Calculated properties

At the r2SCAN-D4//PBE0-D3(BJ) level, the gas-phase reaction AlCpMe2 → AlCpMe + Me (remark: not checked against measurements) shows a BDE at 298 K of 296.7 kJ mol⁻¹.

At the PBE0-D3(BJ) level, the gas-phase reaction TeHEt → TeH + Et (remark: spin-orbit coupling is treated only roughly) shows a BDE at 298 K of 208.5 kJ mol⁻¹ and a ΔS of reaction at T = 298 K and p = 1 bar of 153 J/(mol K).

According to ωB97M(2)//PBE0-D3(BJ), the gas-phase reaction Y(thd)3 → Y(thd)2 + thd (thd: 2,2,6,6-tetramethyl-3,5-heptanedionato) (remark: not checked against measurements; the functionals disagree widely; the program warned about an electronic state) has a BDE at 298 K of 560.9 kJ mol⁻¹.

At the r2SCAN-D4//PBE0-D3(BJ) level, the gas-phase reaction HfCl3(OMe) → HfCl3 + OMe (remark: not checked against measurements) shows a BDE at 298 K of 491.0 kJ mol⁻¹.